First-principles data

Q: What does DFT-PBE give for Pb2SnHgTe4 (No. 123) (remark: doubtful: it includes the strain energy of another functional's geometry)?
A: The energy difference ΔE with respect to the P4mm ordered configuration is 0.797 meV per atom.

Q: What does RPBE give for Zr2CN (P4/mmm) (P4/mmm order with 22% unlike pairs) (remark: doubtful: it includes the strain energy of another functional's geometry)?
A: The energy difference ΔE with respect to the P4mm ordered configuration is 16.26 meV per atom.

Q: What does r2SCAN+D3(BJ)-ATM give for AgCd2CCl (Imma) (Cm order)?
A: The energy difference ΔE with respect to the P4mm ordered configuration is -11.09 meV per atom.